DFT results

compound; symmetry; theory; states at the Fermi level [per eV per atom]
ScCoAl; Pnma; DFT-r2SCAN; 0.48
intermetallic Mg3Rh2Au; #65; DFT-r2SCAN; 0.23